Crystal, Case, Method, Remark, Quadrupole coupling C_Q of ¹⁷O [MHz], Field-gradient asymmetry η
low-density a-InGaZnO4 (ρ = 5.53 g/cm³), "O atom (bonded to 2 In and 1 Ga at 1.88 to 2.16 Å), melt-quench model no. 3, without defects", r2SCAN, such values missed their lab check; a learned potential made the glass, 4.79, 0.27